Computed values

- BaGe2Br6 [C2/m]: hybrid DFT (HSE06) calculated minimum direct band gap 2.68 eV, calculated SOC-corrected band gap 2.65 eV
- Li3MnFeO6 [C2]: r2SCAN+U electron effective mass m_e* at 4° to [10−1] 2.5 m_0, electron effective mass m_e* at 6° to [101] 3.3 m_0, electron effective mass along the b axis 6.3 m_0
- CrFeNi3 [C2/m]: DFT (r2SCAN) distance between the nearest iron and nickel atoms 2.43 angstrom, closest Ni–Ni contact distance 2.48 angstrom, distance between the nearest chromium and nickel atoms 2.52 angstrom
- Sc6CSe2 [P2_1/c]: DFT (r2SCAN) formation energy per atom -0.98 eV atom⁻¹
- FeCoNi2 [Cmmm]: DFT (r2SCAN) density of states at the Fermi level 0.65 per eV per atom
- Ti6In2Ge [P-62m]: DFT (r2SCAN) Ti 3d contribution to N(E_F) in states per eV per Ti atom 0.91, In 5s contribution to N(E_F) in states per eV per In atom 0.019, In 5p contribution to N(E_F) in states per eV per In atom 0.18, Ge 4s contribution to N(E_F) in states per eV per Ge atom 0.003, Ge 4p contribution to N(E_F) in states per eV per Ge atom 0.056
- MoNi2Pd [P4/mmm]: DFT (r2SCAN) EFG V_zz (Mo) 2.14 ×10²¹ V/m², EFG asymmetry parameter η at the Mo site 0.00, Mo NQCC (absolute value) 1.14 MHz, highest NQR transition frequency for Mo 0.341 MHz, EFG V_zz (Ni) 0.41 ×10²¹ V/m², EFG asymmetry parameter η at the Ni site 0.00
- Rb3Ac3NpS8 [R-3m]: hybrid DFT (HSE06) calculated minimum direct band gap 2.96 eV
- NiCuSn2 [P2_1/m]: DFT (r2SCAN) Ni 3d contribution to N(E_F) in states per eV per Ni atom 0.38, Cu 3d contribution to N(E_F) in states per eV per Cu atom 0.096, Sn 5s contribution to N(E_F) in states per eV per Sn atom 0.075, Sn 5p contribution to N(E_F) in states per eV per Sn atom 0.31
- Ni12Al3As [P4/mmm]: DFT (r2SCAN) Ni 3d contribution to N(E_F) in states per eV per Ni atom 0.59, Al 3p contribution to N(E_F) in states per eV per Al atom 0.097, As 4s contribution to N(E_F) in states per eV per As atom 0.008, As 4p contribution to N(E_F) in states per eV per As atom 0.13
- Hf4GaC2Te [P-6m2]: DFT (r2SCAN) Hf 5d contribution to N(E_F) in states per eV per Hf atom 0.27, Ga 4s contribution to N(E_F) in states per eV per Ga atom 0.019, Ga 4p contribution to N(E_F) in states per eV per Ga atom 0.13, C 2p contribution to N(E_F) in states per eV per C atom 0.032, Te 5s contribution to N(E_F) in states per eV per Te atom 0.004, Te 5p contribution to N(E_F) in states per eV per Te atom 0.14
- Pt6AuZn [P4/mmm]: DFT (r2SCAN) real part of the dielectric constant at a wavelength of 633 nm -16, imaginary permittivity ε″ at 633 nm 21